Simulation summary

beta-gallium nitride, neutral Ga vacancy (V_Ga), supercell of 32 atoms, under nitrogen-rich conditions by r²SCAN → energy of formation 6.10 eV
α-SnO in P4/nmm, neutral Sn interstitial, 32-atom cell, O-rich by r²SCAN+D3(BJ) (remark: doubtful: it includes the strain energy of another functional's geometry) → energy of formation 7.15 eV
triclinic Al2InSb3 in P1, neutral In vacancy (V_In) (site 2 of 2), supercell size: 24 atoms, reference: pure elements by LDA (remark: doubtful: it includes the strain energy of another functional's geometry) → energy of formation 2.64 eV
merenskyite (palladium ditelluride), neutral Pd vacancy (V_Pd), supercell of 27 atoms, under tellurium-rich conditions by r²SCAN → energy of formation 0.60 eV
orthorhombic ordered Hf0.25Zr0.75N in Imm2, neutral Hf vacancy (V_Hf), supercell size: 32 atoms, reference: pure elements by PET-MAD-S 1.6 (machine-learned potential) → energy of formation 4.50 eV
hexagonal ordered Ba0.75Ca0.25 in P63/mmc, neutral C interstitial defect (C_i), supercell of 24 atoms, under calcium-rich conditions by PET-OMat-S (machine-learned potential) → energy of formation 1.22 eV
tetragonal hafnium silicon telluride in P4/nmm, neutral Hf vacancy (V_Hf), supercell size: 24 atoms, reference: pure elements by optB88-vdW (remark: doubtful: it includes the strain energy of another functional's geometry) → energy of formation 3.97 eV
PbGe in F-43m, neutral H interstitial, 32-atom cell, Ge-rich by MACE-MPA-0 (machine-learned potential) → energy of formation 0.49 eV
monoclinic AlGaO3 in Cm, neutral Ga vacancy (V_Ga) (6-fold site), supercell size: 30 atoms, reference: pure elements by PBEsol → energy of formation 9.61 eV
trigonal CdTe3Zn2 in P3m1, neutral Cd-on-Te antisite defect (Cd_Te) (next to 1 Cd and 3 Zn), supercell size: 24 atoms, reference: pure elements by PBE → energy of formation 2.80 eV
orthorhombic KMgP in Cmme, neutral H interstitial defect (H_i), 24-atom supercell, -4.5% in-plane biaxial strain, (110)-oriented in the ordered crystal's frame, pure-element reservoirs by AM05 (remark: doubtful: it includes the strain energy of another functional's geometry) → energy of formation 1.52 eV
HfZrO4 in P21/m, neutral O vacancy (site 4 of 4), 24-atom cell, from the pure elements by PBEsol → energy of formation 6.05 eV
CuPt-ordered GaAlAs2 in R3m, neutral As vacancy (next to 3 Al and 1 Ga), 28-atom cell, from the pure elements by PBE → energy of formation 3.90 eV
rhombohedral O3SSn2 in R-3m, neutral S-on-Sn antisite defect (S_Sn) (6-fold site), supercell size: 24 atoms, reference: pure elements by PBEsol → energy of formation 3.72 eV
tetragonal ordered Cu2Sb0.5As0.5 in P4mm, neutral Sb vacancy (V_Sb), supercell size: 24 atoms, reference: pure elements by PBE (remark: doubtful: it includes the strain energy of another functional's geometry) → energy of formation 0.75 eV
orthorhombic AuCoSi2 in Pmn21, neutral Si-on-Au antisite defect (Si_Au), supercell size: 32 atoms, reference: pure elements by PBE+rVV10L (remark: doubtful: it includes the strain energy of another functional's geometry) → energy of formation 0.39 eV